Calculated properties

Q: What does PET-OMAD-S (machine-learned potential) give for the Ru-Rh compound RuRh (space group C2, monoclinic) (-0.5% isotropic strain within the (010) plane)?
A: The energy relative to the unstrained structure is 1.338 meV atom⁻¹ and the average in-plane stress (tensile positive) is -3.224 GPa.

Task: estimate the RPBE result for MnSiN2 (space group Pna21, orthorhombic) (+1% isotropic strain within the (010) plane).
Answer: net magnetization 0.00 Bohr magnetons per atom

Task: estimate the GGA-PBEsol result for the bismuth scandium oxide BiScO3 (space group R3c, rhombohedral).
Answer: electron effective mass m* 0.73 mₑ

Q: What does GGA-PBEsol give for CoAuInBi (space group Pmn21) (+4.5% shear strain between [001] and [010])?
A: The calculated band gap Eg is 0.00 eV.

Task: estimate the HSE06 hybrid DFT result for a nanosheet of platinum selenide PtSe2.
Answer: calculated band gap Eg 1.99 eV

Task: estimate the r2SCAN meta-GGA result for the magnesium cadmium sulfide MgCd2S3 (space group P63mc, hexagonal) (-2% isotropic strain within the (10-10) plane).
Answer: energy relative to the unstrained structure 5.241 meV atom⁻¹ and average in-plane stress (tensile positive) -1.605 GPa

Task: estimate the GGA-PBEsol result for SiSn (space group P3m1, trigonal).
Answer: volumetric mass density 4.568 g/cm³, ⟨dNN⟩ 2.527 Å, lattice parameter a 4.194 Å, unit-cell parameter c 14.01 Å and ⟨d⟩ from the Sn site to its 4 NNs 2.664 Å

Task: estimate the GGA-PBE result for InAl3N4 (space group P3m1).
Answer: directional harmonic mean hole mass ⟨1/mh*⟩⁻¹ 0.710 mₑ

Task: estimate the PET-OMat-S (machine-learned potential) result for SrPbTi2S6 (space group P4/mmm).
Answer: volume 21.8 Å³ per atom

Task: estimate the HSEsol result for the hafnium titanium vanadium oxide HfTi2VO8 (space group Pm, monoclinic) (+2.4% strain along the [100] axis, no transverse cell relaxation).
Answer: maximum atom-resolved spin moment 0.786 μB

Task: estimate the GGA-PBEsol result for the tantalum titanium vanadium carbide Ta2TiVC4 (space group P2/m, monoclinic) (-2% isotropic strain within the (010) plane).
Answer: volume 9.9 Å³ per atom

Task: estimate the GGA-PBE result for the Fe-Co-Pt-Ni compound FeCoPt3Ni3 (space group Pmm2, orthorhombic).
Answer: net magnetization 1.03 Bohr magnetons per atom

Task: estimate the B3LYP result for Cr2OSI2 (space group Pmm2, orthorhombic) (external pressure of 2 GPa).
Answer: net magnetization 1.00 Bohr magnetons per atom

Q: What does GGA-PBEsol give for TiTa (space group Cmmm) (+3% biaxial strain in the (001) plane)?
A: The maximum distance from Ti to its first-shell neighbors is 2.891 Å and the strain perpendicular to the (001) plane is -3.834 %.

Q: What does GGA-PBEsol give for Ga5AlAs5P (space group P3m1)?
A: The bulk modulus K is 72 GPa.

Q: What does SevenNet-0 (machine-learned potential) give for Co4GeSi3 (space group P21, monoclinic) (external pressure of 2.5 GPa)?
A: The volume is 11.1 Å³ per atom.

Task: estimate the GGA-PBEsol result for InGaPSb (space group C2/m, monoclinic) (at the lattice parameters of GaInAsSb).
Answer: ⟨dNN⟩ 2.818 Å and ⟨d⟩ from the P site to its 8 NNs 2.980 Å

Task: estimate the MACE-MPA-0 (machine-learned potential) result for MoRuCN (space group P-6m2, hexagonal).
Answer: volume 10.0 Å³ per atom

Task: estimate the GGA-PBEsol result for the lithium indium gallium oxide Li2InGaO4 (space group C2/m, monoclinic).
Answer: E_form -1.89 eV per atom

Task: estimate the BLYP result for the calcium iron nickel oxide Ca2FeNiO6 (space group P4/mmm, tetragonal).
Answer: DOS within ~0.2 eV of EF 0.454 states/eV per atom, spin polarization P close to the Fermi level -36.01 % and maximum atom-resolved spin moment 2.594 μB

Q: What does GGA-PBEsol give for the K-Cd-Bi compound KCdBi (space group P4/nmm, tetragonal) (remark: without LO-TO splitting)?
A: The ω_max(Γ) is 131 1/cm.

Task: estimate the rVV10 result for Sn3GeO4 (space group Cm, monoclinic) (external pressure of 2 GPa) (remark: doubtful).
Answer: calculated lowest direct bandgap 1.583 eV

Q: What does PET-OMAD-S+D3(BJ) (machine-learned potential) give for Ga3In2P3As2 (space group Cm, monoclinic) (biaxially strained by -2.25% in the (100) plane, cell otherwise fixed)?
A: The energy relative to the unstrained structure is 12.88 meV atom⁻¹ and the average in-plane stress (tensile positive) is -4.272 GPa.

Task: estimate the EAM (force field) result for the Fe-Co-Pt compound Fe3CoPt4 (space group C2/m, monoclinic).
Answer: volume 12.8 Å³ per atom